Simulation summary

Within CCSD(T)//ωB97X-D3(BJ), the dipolar dissociation (DD) channel e⁻ + MoF4Cl2 → Cl⁻ + [MoF4Cl]⁺ + e⁻ (gas phase) (remark: not checked against measurements; some of this molecule's thresholds have a large triples correction) is found to have a thermochemical threshold at 0 K of 8.02 eV.